We ran r2SCAN+rVV10 on ScIn3C3 (#194) and found that its heat of formation is 0.38 eV/atom.

We ran r2SCAN on Mn2CrSi (#139) (remark: doubtful: it relaxed to a cell whose proportions differ from the given one's by over 8%) and found that its volume per atom is 12.1 Å³ per atom.

We ran PBEsol+DMFT on Ni3AuSn2Sb (#8) (biaxial ε_∥ = +2%, (001) plane) and found that its max. long-lived d moment (PM state) is 0.061 μ_B, its max. d-shell μ_inst is 0.974 μ_B and its effective mass enhancement is 1.239.

We ran rev-vdW-DF2 on Hf3S5Se (#8) (+0.75% shear, axes [010] and [100]) and found that its directionally averaged hole effective mass (harmonic mean) is 0.327 m_e, its strain energy is 0.095 meV atom⁻¹ and its shear stress τ is 0.183 GPa.

We ran PBEsol on MgZnPbVO6 (R3) and found that its computed E_gap is 0.00 eV.

We ran HSE06+D3 on Sb2Se2Te (#160) (+1.5% shear, axes [11-20] and [1-100]) and found that its average nearest-neighbor distance ⟨d_NN⟩ is 2.879 Å, its shortest Sb–neighbor distance in the first coordination shell is 2.778 Å and its distance from Sb to its farthest first-shell neighbor is 3.005 Å.

When PbGe3O8 (#12) (fixed SnGe3O8 cell) is calculated with r2SCAN, the effective mass of electrons is 0.22 m_e.

We ran r2SCAN on TaMo8 (#139) and found that its unit cell dimension a is 9.506 Å, its unit cell dimension c is 3.171 Å, its density is 10.99 g/cc, its average nearest-neighbor distance ⟨d_NN⟩ is 2.721 Å, its shortest Mo–neighbor distance in the first coordination shell is 2.694 Å and its distance from Mo to its farthest first-shell neighbor is 2.770 Å.

When Pd12AuSn3 (#123) is calculated with r2SCAN, the reflectivity R(λ = 589 nm) is 62.85 %, the index of refraction at 589 nm is 2.784, the extinction coefficient at 589 nm is 3.957 and the extinction coefficient at 193 nm is 1.595.

We ran LDA on BaCaF2 (R-3m) and found that its shear modulus (VRH average) is 20.37 GPa, its E_VRH is 54.68 GPa, its second-order elastic constant C11 is 89.06 GPa, its second-order elastic constant C12 is 45.63 GPa, its second-order elastic constant C13 is 39.71 GPa and its second-order elastic constant C33 is 91.45 GPa.

We ran HSE06 on Hf2TiSiO8 (#35) (biaxial ε_∥ = -1%, (001) plane) and found that its computed E_gap is 3.79 eV.

When Cr7Ir (P4/mmm) (on the lattice of Co7Ir) is calculated with HSE06, the average DOS within approximately ±0.2 eV of the Fermi level is 0.858 states/eV per atom.